Computed values

Compound  Symmetry  Case  Method  Remark  Surface energy σ [J m-2]
Ti<sub>2</sub>NbIn(001) slab  Cmcm  4.7 Å thick layer  PET-OMat-S (machine-learned potential)  doubtful: the cells may differ in a second way, such as a distortion that only some of them made, so their differences needn't come from the stated change  1.50
Y<sub>7</sub>Pd<sub>2</sub>S<sub>2</sub>(010) slab  Imm2  7.4 Å thick layer  HSE06  doubtful: it includes the strain energy of another functional's geometry  1.42
NaCNS(010) slab  Pnma  10.0 Å thick layer  PET-MAD-S 1.6 (machine-learned potential)  -  0.20
AgAl7  R-3m  (11-20) surface, 4.3 Å film  SOGGA  doubtful: it includes the strain energy of another functional's geometry  1.27
Sc4ZrZn  P4/mmm  (110) surface, 6.8 Å film  HISS  doubtful: it includes the strain energy of another functional's geometry  1.40
BaCo2N2  I4/mcm  (101) surface, 10.0 Å film  PET-OMat-S (machine-learned potential)  -  0.84
LaYO2Te  I4mm  (100) surface, 4.0 Å film  MACE-MPA-0 (machine-learned potential)  -  0.62
Y<sub>2</sub>Ni<sub>2</sub>Te(11-20) slab  P-6m2  6.0 Å thick layer  PBEsol  -  1.26